compound  system  theory  remark  result
amorphous SiO$_{2}$ surface with 4.1 OH groups per nm²  band of the bend of OH bonded to Si (the higher in wavenumber of 2 such; one mode per cell) at the reacting site before the step O-H* + O-Ru(EtCp)* → (O)2Ru* + EtCpH (earlier: Ru(EtCp)(dmpd) binds at O-H and loses dmpd as Hdmpd; dmpd = 2,4-dimethylpentadienyl), 1.5 nm² surface cell  DFT-PBEsol  not checked against measurements; one small patch, and a learned potential made the glass; rough, from few k-points  per-cell infrared absorption intensity summed over x and y in the surface plane 4.5 km/mol
single aluminum atom supported on bare m-HfO$_{2}$(-111)  -  transition-state theory on HSE06//r2SCAN+rVV10 with r2SCAN+rVV10's prefactor  the same calculation in r2SCAN+rVV10 missed its lab check on barriers  adatom hop rate per path along the easy diffusion direction at 25 °C 0.00031 s⁻¹; adatom hop rate per path along the easy diffusion direction at 100 °C 0.65 s⁻¹; adatom hop rate per path along the easy diffusion direction at 250 °C 4100 s⁻¹; adatom hop rate per path along the easy diffusion direction at 400 °C 520000 s⁻¹